Within r2SCAN+D3(BJ), the point defect S_Se⁰ (site 2 of 4) in TaPt₂S₂Se₄ (P3m1) (36-atom cell, from the pure elements) is found to have a formation energy of -0.43 eV.
Within rev-vdW-DF2, the point defect Cᵢ⁰ in SrMgCu₂ (P6₃/mmc) (32-atom cell, from the pure elements) (remark: doubtful: it includes the strain energy of another functional's geometry) is found to have a formation energy of 1.62 eV.
A neutral In interstitial in Ti3Au2In (P4/mmm) (24-atom cell, from the pure elements) was studied in MACE-MPA-0 (machine-learned potential), where its formation energy equals 3.69 eV.
The point defect Hᵢ⁰ in Zr₆ZnSb₂ (P31m) (27-atom cell, from the pure elements) was studied in LDA (remark: doubtful: it includes the strain energy of another functional's geometry), where its formation energy equals -1.15 eV.